Simulation summary

Compound  Symmetry  System  Functional  Density of electronic states g(E) within roughly 0.2 eV on either side of the Fermi level [states/eV per atom]
IrCo2RuSi4 (iridium cobalt ruthenium silicide)  Pmmm, orthorhombic  under 15 GPa pressure  LDA (VWN)  0.427